First-principles data

PbAgPr in P6$_{3}$mc
functional: PET-OMat-S (machine-learned potential)
remark: not the ground state
ΔH$_{f}$: -0.47 eV per atom

Zr3NbS8 in R-3m
functional: MACE-MPA-0 (machine-learned potential)
remark: doubtful: it includes the strain energy of another functional's geometry
ΔH$_{f}$: -1.35 eV per atom

ZrHfLiN$_{3}$ in C2/m
functional: RPA@r2SCAN
ΔH$_{f}$: -1.57 eV per atom

ZrFe3B2 in P6/mmm
functional: MACE-MPA-0 (machine-learned potential)
ΔH$_{f}$: -0.49 eV per atom

IrLu$_{6}$O$_{12}$ in R$\bar{3}$
functional: HSE06
ΔH$_{f}$: -3.05 eV per atom

Sc$_{2}$O$_{2}$ClBr in Pmm2
functional: r2SCAN+D3(BJ)-ATM
ΔH$_{f}$: -3.25 eV per atom

MnVHfSi$_{2}$ in C2/m
functional: PBEsol
ΔH$_{f}$: -0.55 eV per atom

RbCsBr$_{2}$F$_{2}$ in Cmcm
functional: r2SCAN+D4
ΔH$_{f}$: -2.06 eV per atom

B4CrLa in Cmmm
functional: r²SCAN
ΔH$_{f}$: -0.45 eV per atom

Mo2STe3 in Pmn21
functional: PET-OMat-S (machine-learned potential)
remark: doubtful: it includes the strain energy of another functional's geometry
ΔH$_{f}$: -0.40 eV per atom

Zn$_{8}$S$_{5}$Te$_{3}$ in Cm
functional: PET-OMAD-S (machine-learned potential)
ΔH$_{f}$: -0.61 eV per atom

CaMgNi2In4 in Amm2
functional: N12
remark: doubtful: it includes the strain energy of another functional's geometry
ΔH$_{f}$: -0.27 eV per atom

In4SeS in C2/m
functional: PBEsol
ΔH$_{f}$: -0.30 eV per atom

MoTiSe$_{4}$ in C2/m, sheet, 1 layer
functional: optB86b-vdW
remark: doubtful: it includes the strain energy of another functional's geometry
ΔH$_{f}$: -0.70 eV per atom

Y$_{2}$OS$_{2}$ in P2$_{1}$/c
functional: r²SCAN
ΔH$_{f}$: -2.98 eV per atom

Pd$_{2}$ZrLaSb$_{2}$ in P$\bar{3}$m1
functional: PBEsol
ΔH$_{f}$: -0.96 eV per atom

Sb$_{3}$Se$_{4}$ in R$\bar{3}$m
functional: MS0
remark: doubtful: it includes the strain energy of another functional's geometry
ΔH$_{f}$: -0.12 eV per atom

CaTi2Ga4 in I4/mmm
functional: HSE06
remark: doubtful: it includes the strain energy of another functional's geometry
ΔH$_{f}$: -0.45 eV per atom

TaHf$_{3}$Se$_{4}$Te$_{4}$ in Cm
functional: LDA
remark: doubtful: it includes the strain energy of another functional's geometry
ΔH$_{f}$: -0.92 eV per atom

V$_{9}$Te$_{2}$Se$_{6}$ in P1
functional: PBEsol
ΔH$_{f}$: -0.61 eV per atom

Cd$_{2}$Au$_{6}$Mn in C2/m
functional: HSE06
remark: not the ground state
ΔH$_{f}$: -0.22 eV per atom

Sn$_{2}$In in I4/mmm
functional: HSE06
remark: doubtful: it includes the strain energy of another functional's geometry
ΔH$_{f}$: 0.12 eV per atom

LiFrPo in P4/nmm
functional: HSE06
ΔH$_{f}$: -1.02 eV per atom

Bi$_{4}$Pt$_{2}$RbCs$_{3}$ in Amm2
functional: PBEsol
ΔH$_{f}$: -0.36 eV per atom